r²SCAN+rVV10 run on sodium- and gallium-codoped wurtzite ZnO, with 16.7% and 16.7% of cation sites occupied, respectively, zero external stress, single Zn32Na8Ga8O48 SQS cell, lowest-lying free (unconstrained) switching path found, 48-f.u. cell finished: saddle-point volume per cation site = 24.58 Å^3, lattice parameter ratio c/a of the transition-state structure = 1.585, theoretical E_gap (at the transition state) = 0.92 eV